Simulation summary

- Fe4IrTi [F-43m, cubic]: DFT-HSE06 (remark: doubtful) calculated E_g 0.00 eV
- Ba2TeSe2 [I4/mmm]: MACE-MPA-0 (machine-learned potential) formation energy from the elements -1.62 eV per atom
- Al2B2NiV2 [Cmmm, orthorhombic]: DFT-r2SCAN longest V bond length in the first coordination shell 2.229 Å
- Mg4Se5TeZn2 [P3m1, trigonal]: BEEF-vdW m_h* (harmonic average over directions) 0.511 m_0